Computed values

Q: What does ωB97M-V//ωB97X-D3(BJ) give for the gas-phase dissociative ionization e⁻ + InCl2(NMe3) → InCl2⁺ + NMe3 + 2 e⁻ (remark: not checked against measurements)?
A: The thermochemical threshold energy at 0 K is 9.25 eV.

Q: What does r2SCAN-D4//ωB97X-D3(BJ) give for the gas-phase dissociative ionization e⁻ + In(tBu)2 → In(tBu) + tBu⁺ + 2 e⁻ (remark: not checked against measurements)?
A: The thermochemical threshold energy at 0 K is 7.44 eV.

Task: estimate the PBE0-D3(BJ)//ωB97X-D3(BJ) result for the gas-phase dissociative ionization e⁻ + NbO(NH2) → Nb(NH2) + O⁺ + 2 e⁻ (remark: not checked against measurements).
Answer: thermochemical threshold energy at 0 K 20.87 eV

Task: estimate the CCSD(T)//ωB97X-D3(BJ) result for the electron-attachment-induced cleavage of vapor-phase RuO<sub>2</sub>Cl<sub>2</sub> into neutral RuO<sub>2</sub>Cl and the atomic chlorine anion (remark: not checked against measurements; some of this molecule's thresholds have a large triples correction).
Answer: thermochemical threshold energy at 0 K -1.22 eV